{"formula": "the second intermediate in the aqueous oxidation of the Si-Si bond of SiF3-SiH2PH2 (a cluster model of phosphorus-doped silicon) by H2O2", "case": "3 further explicit waters, etchant at 1 mol/L, multistep oxidation; at this point: adduct", "xc": "ωB97M-V/SMD//B3LYP-D4", "Wiberg bond index of the Si–Si bond to the leaving group": 0.85, "intrinsic atomic orbital partial charge on the central silicon atom [e]": 1.66, "IAO-derived partial atomic charge on the Si being displaced [e]": 0.28, "Wiberg bond order of the new Si–O bond": 0.55}
{"formula": "first intermediate in the aqueous cleavage of the Si-Si bond of SiH(OSiH3)2-SiH3 (a cluster model of silicon's native oxide) by F⁻ with NH4⁺", "case": "3 further explicit waters, etchant at 1 mol/L, its parts already together, associative path; at this point: adduct", "xc": "ωB97M-V/SMD//B3LYP-D4", "Wiberg bond index of the Si–Si bond to the leaving group": 0.92, "intrinsic atomic orbital partial charge on the central silicon atom [e]": 1.24, "IAO-derived partial atomic charge on the Si being displaced [e]": 0.30, "Wiberg bond order of the new Si–F bond": 0.41}